{"compound": "interstitial H in amorphous In-Ga-Sn-Zn oxide (In:Ga:Sn:Zn = 2:1:1:2)", "system": "mean over 5 sites with 1 In + 1 Sn + 1 Zn around the hydroxyl's O", "method": "HSE06", "remark": "a learned potential made the glass; not checked against measurements", "lowest single-step proton hopping barrier between O atoms, charge state +1 [eV]": 0.79}
{"compound": "F at an interstitial site in amorphous Ga-Zn oxide (Ga:Zn = 1:1 at. ratio)", "system": "mean over 5 sites with 1 Ga + 1 Zn around the defect's anion", "method": "HSE06", "remark": "a learned potential made the glass; not checked against measurements; a lower hop is often missed; one hop doesn't show how mobile it is", "lowest E_m for one F hop, q = -1 [eV]": 1.12}
{"compound": "an O vacancy in amorphous Ga-Sn-Zn oxide (Ga:Sn:Zn = 1:2:4)", "system": "mean over sites", "method": "HSE06 (relaxed in HSE06)", "remark": "a learned potential made the glass; not checked against measurements", "minimum activation energy for a single vacancy jump, charge state +2 [eV]": 0.65}
{"compound": "interstitial Cl in a non-crystalline In-Ga-Zn mixed oxide (In:Ga:Zn = 1:3:6 by moles of metal)", "system": "site mean", "method": "DD-PBE0", "remark": "a learned potential made the glass; not checked against measurements; a lower hop is often missed; one hop doesn't show how mobile it is", "lowest E_m for one Cl hop, q = -1 [eV]": 1.37}